DFT results

Calculations on SrPd3Si (space group C2/m, monoclinic) with HSE03 yield a DOS within ~0.4 eV of EF of 0.332 states/eV per atom.
With DFT-PBEsol, we obtain for Au_Pt (site 3 of 3) in PuPt5 (space group Cm, monoclinic) (1/30 substitution) a DOS within ~0.4 eV of EF of 1.694 states/eV per atom, a total spin moment per cell of 0.063 Bohr magnetons and a max. atomic spin moment ms of 4.439 Bohr magnetons.
Calculations on Mg_Sc in ScIr3B2 (space group P6/mmm, hexagonal) (25% Mg doping) with DFT-r2SCAN (remark: doubtful: the cells may differ in a second way, such as a distortion that only some of them made, so their differences needn't come from the stated change) yield a DOS within ~0.4 eV of EF of 0.256 states/eV per atom.
Calculations on neutral Cu_i in SrCu12 (space group C2/m, monoclinic) (supercell size: 26 atoms) with DFT-HSE06 yield a DOS within ~0.4 eV of EF of 0.248 states/eV per atom.
Calculations on Sc_Lu in LuCuIn (space group P31m, trigonal) (1/9 substitution) with DFT-r2SCAN yield a DOS within ~0.4 eV of EF of 0.369 states/eV per atom.
Calculations on neutral V_Mn in LiCu3MnSe4 (space group P-43m, cubic) (supercell size: 36 atoms) with DFT-PBEsol yield a DOS within ~0.4 eV of EF of 0.587 states/eV per atom, a spin polarization P close to the Fermi level of 37.70 %, a total spin moment per cell of 7.981 Bohr magnetons and a max. atomic spin moment ms of 2.891 Bohr magnetons.
With DFT (LDA), we obtain for USbBi (space group P4/nmm, tetragonal) a DOS within ~0.4 eV of EF of 2.282 states/eV per atom and a max. atomic spin moment ms of 1.866 Bohr magnetons.
Calculations on neutral V_Au (site 2 of 4) in YTiAu6 (space group Pmm2, orthorhombic) (supercell size: 32 atoms) with DFT-HSE06 yield a DOS within ~0.4 eV of EF of 0.382 states/eV per atom.